Calculated properties

| Formula | Space group | System | Method | Remark | Result |
|---|---|---|---|---|---|
| ferroelectric orthorhombic HfO$_{2}$ | - | V$_\text{Hf}$ defect, charge -1, spin 1/2, about C1 symmetry, nucleus: O with 1 O at 1.32 Å and 2 Hf at 2.26 to 2.39 Å, 1.32 Å from the atom with the most spin | r2SCAN on HSE06 geometries | the state is in doubt; the electron may be partly the host's own | ¹⁷O quadrupolar coupling constant C$_{Q}$ -14.4 MHz; integrated spin magnetization in the atom's Voronoi volume 0.326 electrons |
| the second intermediate in the aqueous cleavage of the In-O bond of In(OH)2(H2O)-OSn(OH)3 (a cluster model of an oxide of In, Ga, Zn or Sn, such as IGZO or ITO) by H2O2 (keeping its O-O bond) | - | 3 further explicit waters, etchant at 1 mol/L, a path on which the metal first binds the new group; at this point: with the bond whole and a new group other than water on the metal | ωB97M-V/SMD//B3LYP-D4 | - | In(central)–O(leaving) Wiberg index 0.35; intrinsic atomic orbital (IAO) charge on the In center 1.56 e; net atomic charge of the leaving O from IAO population analysis -0.88 e |
| β-Ga2O3 | C2/m | Pt on Ga's site, in its lowest form at each charge | HSE06 | not checked against measurements | lowest principal value of the elastic dipole tensor for q = -1, E$_{F}$ = E$_{VBM}$ (positive = expansive) 6.3 eV; intermediate principal value of the elastic dipole tensor (positive = expansive) for charge state -1, Fermi level at the VBM 9.0 eV; P$_{max}$(q = -1, E$_{F}$ = E$_{VBM}$), largest eigenvalue of the elastic dipole tensor (positive = expansion) 17.7 eV |
| initially bare InP(110), after adsorbing 5.4 Cl per nm² | - | removal of one surface atom as InCl3(g), 1.47 nm² cell | HSE06//r2SCAN+rVV10 | not checked against measurements; a rebuilt layer, which a real surface needn't reach; an upper bound | removal energy of the most easily removed site found, with surface species providing any ligands 2.44 eV |
| Si(100)-(2×1):H with one H per dimer atom | - | reaction aniline → NHPh* + H* (by N-H scission, opening one of the surface's Si-Si bonds), 1.18 nm² cell, gas at 10 Pa | transition-state theory on r2SCAN+rVV10 | this method missed its lab check on sticking probabilities; the saddle covers only part of the step | Arrhenius activation energy for reaction from the adsorbed state (250 °C) 1.08 eV; log10 of the pre-exponential factor for the reaction from the adsorbed state in s⁻¹ at 250 °C 11.2; log k (base 10, k in s⁻¹) for the surface reaction from the adsorbed state at 250 °C 0.8; common logarithm of the rate coefficient for the reverse process (per second) at 250 °C -0.9; log10 of the forward turnover frequency in s⁻¹ at 250 °C, neglecting the reverse reaction -8.4 |
| amorphous Al$_{2}$O$_{3}$ with 7.2×10¹⁴ OH/cm² | - | reaction O-[C4H12NSi]* + MoO2Cl2 → O-MoOCl2(O[C4H12NSi])* at a full inhibitor layer of bis(dimethylamino)dimethylsilane (bound by SiMe2(NMe2)2 + H* → SiC4H12N* + C2H7N; 1.8 per nm²), less one molecule per cell,, 1.11 nm² cell | r2SCAN+rVV10 | not checked against measurements; an unconfirmed saddle; one patch of a glass that a learned potential made; other bonds change too; the slab has a lower form | apparent barrier (transition state vs. separated reactants) -0.29 eV; transition-state energy relative to the adsorbed state 1.16 eV |
| rutile GeO2 | P42/mnm | B on O's site | r²SCAN | - | Bader charge of the B atom in charge state +5 2.43 e; Bader charge of the B atom in charge state +4 2.42 e; Bader charge of the B atom in charge state +3 2.01 e; Bader charge of the B atom in charge state +2 1.93 e; Bader charge of the B atom in charge state +1 1.85 e; Bader charge of the B atom in charge state -1 -0.38 e |
| gaseous Mo(O)H2 | - | name: dihydridooxomolybdenum | ωB97M-V//ωB97X-D3(BJ) | - | energy change on structural relaxation of the cation after vertical ionization -1.19 eV |
| amorphous In-Ga-Zn oxide (In:Ga:Zn = 1:3:2) | - | O atom (bonded to 2 In, 1 Ga and 1 Zn; 2.57 Å from the defect) at interstitial H (charge -1; as a hydroxyl; nearest metals Ga at 2.4 Å, Zn at 2.5 Å, Zn at 2.5 Å, Zn at 2.7 Å and Ga at 2.7 Å) | r²SCAN | not checked against measurements; a learned potential made the glass; metals trap two of the electrons, and in HSE06 such forms are almost never as stable as charge +1; includes a lasting rearrangement of the glass; without the cell's charged background, about 0.2 eV higher per unit of positive charge; with the core hole its sign may differ | O 1s binding energy shift without final-state effects, relative to the O average in the defect-free film 0.09 eV; initial-state O 1s core-level shift (CLS) from the same atom's binding energy in the pristine structure -0.39 eV |
| the aqueous cleavage of the Si-O bond of Si(OSiH3)(CH3)2-OSiH3 (a cluster model of a low-k organosilicate) by acid hydrolysis with H3O⁺ | - | 3 further explicit waters, etchant at 1 mol/L, associative path | r2SCAN-D4/SMD//B3LYP-D4 | this method missed its lab check; probably too high, as the hydronium must stay beside the bond | relative Gibbs energy of the pre-reactive complex (25 °C, separated reactants as zero) 30.6 kJ mol⁻¹; Gibbs free energy of the first transition state (Si-O bond formation and H transfer) relative to the separated reactants at 25 °C 90.4 kJ mol⁻¹; Gibbs free energy of the intermediate (adduct) relative to the separated reactants at 25 °C 86.7 kJ mol⁻¹; ΔG(separated reactants → product complex) at 25 °C 47.9 kJ mol⁻¹ |
| the reaction RuHOF3* → RuOF3* + H* on Ru(0001) | - | - | optB88-vdW//rev-vdW-DF2 | the same calculation in rev-vdW-DF2 missed its lab check; further bonds break past the saddle | activation energy from the adsorbed reactant 0.45 eV |
| gas-phase reaction ZrCl3(OCH2CF3) → ZrCl3 + OCH2CF3 | - | - | PBE0-D3(BJ) | not checked against measurements | reaction enthalpy for bond cleavage at 298 K 466.7 kJ mol⁻¹; ΔrS(298 K, 1 bar) 178 J/(mol K) |
| the gas-phase dissociation Hf(NMe2)(OH) → Hf(NMe2) + OH | - | - | B2GP-PLYP-D3(BJ)//ωB97X-D3(BJ) | not checked against measurements | ΔE$_{diss}$(0 K) 5.68 eV |
| amorphous SiO$_{2}$ with 4.1×10¹⁴ OH/cm² | - | MoCl5 adsorbed on a full inhibitor layer of dichlorodimethylsilane (bound by SiMe2Cl2 + H* → SiC2H6Cl* + HCl; 2.8 per nm²), 1.45 nm² cell | transition-state theory on r2SCAN+rVV10 | not checked against measurements; one patch of a glass that a learned potential made; the slab has a lower form; with estimated vibrations | log10 of the molecular desorption rate constant in s⁻¹ at 250 °C 12.9 |
| a-InGaZnO$_{4}$ obtained at a quenching rate of 270 K ps⁻¹ | - | Zn atom (bonded to 4 O; 3.51 Å from the defect) at interstitial H (charge -1; as H on metal; nearest metals Ga at 1.6 Å, Zn at 2.3 Å, Zn at 2.5 Å, In at 3.1 Å and Ga at 3.1 Å) | r²SCAN | not checked against measurements; a learned potential made the glass; usually not the lowest form at this charge; without the cell's charged background, about 0.2 eV higher per unit of positive charge; with the core hole its sign may differ | Zn 1s binding energy shift without final-state effects, relative to the Zn average in the defect-free film 0.10 eV; initial-state Zn 1s core-level shift (CLS) from the same atom's binding energy in the pristine structure -0.39 eV |
| the gas-phase dissociative ionization e⁻ + La(SH)2 → La(SH)⁺ + SH + 2 e⁻ | - | - | CCSD(T)//ωB97X-D3(BJ) | not checked against measurements | thermodynamic threshold energy at 0 K 9.43 eV |
| amorphous multicomponent oxide with In, Ga and Zn cations in a mole ratio of 10:1:1 | - | In atom (with a share of the trapped electrons; neighbours O at 2.09, 2.15, 2.34 and 2.37 Å; nearest metal Zn at 3.14 Å; 1.75 Å from the defect) at an O vacancy (charge 0; the missing O was bonded to 2 In and 1 Zn; nearest metals In at 1.7 Å, In at 1.9 Å, Zn at 2.1 Å, In at 3.4 Å and In at 3.5 Å) | r²SCAN | a learned potential made the glass; it may ionize in a larger cell | increase in s-electron count within the atomic sphere relative to the same atom without the defect 0.10 |
| germanium dangling bond with two Ge neighbors and one O neighbor, near the interface between Ge(001) and GeO$_{2}$ | - | 0.9 Å into the Ge from interface 1, total charge 0, reaction: Ge-H + HF → Ge-F + H2 | HSE06 + transition-state theory with a kT/h prefactor | one path at one site in one model; not checked against measurements | base-10 logarithm of the zero-point-corrected forward rate in s⁻¹ at 125 °C -8.0; base-10 logarithm of the zero-point-corrected forward rate in s⁻¹ at 400 °C 0.8; log10 k$_{r}$ (s⁻¹, ZPE-corrected, T = 125 °C) -8.8; log10 k$_{r}$ (s⁻¹, ZPE-corrected, T = 400 °C) 0.3 |
| dissociation step *SiH$_{3}$SiH$_{2}$ → *SiH$_{3}$ + *SiH$_{2}$ on the (321) facet of Mo | - | - | harmonic transition-state theory on optB88-vdW//rev-vdW-DF2 | the same calculation in rev-vdW-DF2 missed its lab check on barriers; an adsorbate has partly split; the barrier may be far too high, as the path may not begin at the reactant's lowest pose | log10 of the forward rate constant in s⁻¹ at 200 °C 6.2; log10 of the forward rate constant in s⁻¹ at 300 °C 7.3; log10 of the forward rate constant in s⁻¹ at 400 °C 8.1 |
| Ti | P63/mmc | randomly placed interstitial B atoms, 12.0 per 100 lattice sites | GGA-PBEsol | the lattice partly rebuilt itself on relaxing; a cell changed shape, which a film might not allow | shortest B–B distance 2.69 Å; minimum B–Ti nearest-neighbor distance 2.10 Å; shortest Ti–Ti distance 2.43 Å |
| Si$_{0.5}$Ge$_{0.5}$(100)-(2×1) with Cl-capped dimers (one Cl per dimer atom) and adsorbed SiCl$_{4}$ | - | coverage 0.82 per nm², intact | r2SCAN+rVV10 | one random arrangement of the alloy | Q$_{Bader}$(adsorbate), net 0.00 e; adsorption-induced vacuum level shift 0.02 eV |
| polar orthorhombic (Pca21) HfO2 with La on 6.25% of the cation sites and compensating vacancies on 1.56% of the O sites | - | (111) film at +2% biaxial strain, one quasi-random Hf30La2O63 cell, single domain, axis 1 the long one and 3 along the polarization as counted from fluorite | r²SCAN | not checked against measurements | piezoelectric strain coefficient d$_{33}$,f of a clamped thin film, normal to the film plane -2.01 pm/V |
| otherwise H-covered Ge(001) with a (2×1) reconstruction | - | reaction Si4H10(g) → Si2H5* + Si2H5* (dissociative adsorption) at the two atoms of one dimer (bare Ge and bare Ge), 2.56 nm² cell | rev-vdW-DF2//r2SCAN+rVV10 | not checked against measurements | reactant adsorption energy (negative if bound) -0.61 eV; reaction energy ΔE, separated reactants → product -1.96 eV |
| gaseous RhMe(CO)4 | - | name: tetracarbonyl(methyl)rhodium | ωB97X-D3(BJ) | - | E$_{ZPE}$ 1.889 eV |
| ZrSi$_{2}$ | Cmcm, #63 | randomly placed Si vacancies, 5.9 per 100 lattice sites, or 9% of the Si sites | GGA-PBEsol | - | D$_{calc}$ 4.88 g/cm^3; volumetric strain with respect to the ideal crystal with an equal number of sites (error bar of at least 0.5 percentage points) -0.9 % |
| clean CoSi$_{2}$(111) with the surface stacking sequence Si/Co/Si | - | surface Co atom (bonded to H and 7 Si; 0.6 Å below the adsorbate-free surface's top heavy atom) beside reacted H2Se (split into HSe (on Co and Si) and H (on Co)), coverage 0.91 per nm² | r2SCAN ΔSCF on r2SCAN+rVV10 geometries | its lab check passed, but had no case like this; other products may be lower | Co 2p3/2 chemical shift referenced to the substrate's own Co 2p3/2 line 0.02 eV; initial-state term of ΔE$_{B}$(Co 2p3/2) relative to the substrate line 0.10 eV; screening component of the substrate-referenced cobalt 2p3/2 binding-energy shift -0.08 eV |
| fragmentation of surface-bound OH into adsorbed H and O atoms on the Ni-terminated (100) facet of δ-Ni$_{2}$Si (Miller indices for b < a < c) | - | - | optB88-vdW//rev-vdW-DF2 | not checked against measurements | reaction energy with each species adsorbed separately 0.13 eV |
| non-crystalline Si$_{3}$N$_{4}$ with areal densities of 4.3 fluorine atoms/nm² and 4.3 NH groups/nm² | - | etch step (*N)SiF3 + HF(g) + NH3(g) → *NH + NH3(g) + SiF4(g) (HF breaking the last Si-N back bond, with NH3 as the proton's relay; once the site has reacted with 2 HF), at the Si that starts bonded to F at 1.57, F at 1.58, F at 1.58 and N at 1.67 Å, whose 1.67 Å bond breaks, 1.16 nm² cell | HSE06-D3(BJ)//r2SCAN+rVV10 | not checked against measurements; one patch of a glass that a learned potential made; one site of one small amorphous model; the surface is metastable, as it has a lower form | simultaneous adsorption energy of both reactant molecules (below zero when bound) -1.24 eV |
| aqueous-phase Si–C scission by HF$_{2}$⁻ in the SiF$_{3}$-CH(SiH$_{3}$)$_{2}$ cluster model of SiC or SiCO | - | 3 further explicit waters, etchant at 1 mol/L, associative path | ωB97M-V/SMD//B3LYP-D4 | this method missed its lab check | maximum Gibbs energy rise from the reactants or any minimum to a later transition state at 25 °C 103.0 kJ mol⁻¹; log10 of the per-bond transition state theory rate in s⁻¹ at 25 °C in 1 M etchant -5.3; per-bond log_10(k$_{TST}$/L mol⁻¹ s⁻¹) at 25 °C in the dilute limit -3.4 |
| non-polar orthorhombic (Pbcn) HfO2 with Zr on 50% of the cation sites, with the dopants filling adjacent cation planes in turn, normal to the polar phase's a axis | - | stress-free, Hf16Zr16O64 cell | GGA-PBEsol | - | short lattice constant of the pseudocubic cell 4.944 Å; intermediate pseudo-cubic cell parameter 5.199 Å; longest pseudocubic axis 5.699 Å |
| e + IrBr(CO)$_{3}$ → CO + IrBr(CO)$_{2}$+ + 2e (dissociative ionization, gas phase) | - | - | r2SCAN-D4//ωB97X-D3(BJ) | not checked against measurements | thermodynamic threshold energy at 0 K 10.87 eV |
| clean (110) surface of tungsten | - | (cyclopentadienyl)tris(dimethylamido)hafnium adsorbed on a full inhibitor layer of thiophene (bound by thiophene → C4H4S*; 2.7 per nm²), less one molecule per cell,, 1.48 nm² cell, gas at 10 Pa | transition-state theory on optB88-vdW//r2SCAN+rVV10 | not checked against measurements; its electronic state is in doubt; with estimated vibrations | log10 θ$_{mol}$,eq (fractional, non-reactive) at 250 °C -5.1 |